Simulation summary

isolated neutral Sc–Ba atom pair, lowest electronic state found, head-on collision, vs. center-of-mass energy | scalar-relativistic MP2 (remark: not checked against measurements) | r_min(E = 10 eV) 1.798 angstrom | r_min(E = 30 eV) 1.494 angstrom | r_min(E = 100 eV) 1.157 angstrom | r_min(E = 300 eV) 0.877 angstrom | r_min(E = 1000 eV) 0.613 angstrom | r_min(E = 3000 eV) 0.4285 angstrom
wurtzite AlN co-doped with Mg (4.17% of cation sites) and Ti (4.17% of cation sites), zero pressure, one Al44Mg2Ti2N48 SQS, single-domain state | PBEsol (remark: not checked against measurements) | e33 1.69 C/m² | e31 -0.63 C/m² | e15 -0.32 C/m² | e31,f -1.21 C/m²
bare Cu(111) slab, surface Cu atom (bonded to 9 Cu, and to Si of the adsorbate; level with the adsorbate-free surface's top heavy atom; Cu-Cu 2.48 to 2.55 Å, Cu-adsorbate Si 2.73 Å) beside the adsorbed product of the step SiH2Cl2 → SiH2Cl* + Cl*, adsorbed at a surface density of 1.14 × 10¹⁴ per cm² | r2SCAN on r2SCAN+rVV10 geometries (remark: the product may have lower forms) | ground-state QTAIM charge of Cu 0.08 e | Q_Bader of Cu (final state, incl. core-hole charge) 0.58 e
dissociation of adsorbed CH3C(CH2)CH3 into adsorbed CH3C(CH)CH3 and H on Ru(10-11) | RPBE//rev-vdW-DF2 | ETS − EIS, with the adsorbed reactant as initial state 0.38 eV | ETS relative to the gas-phase reactant 0.03 eV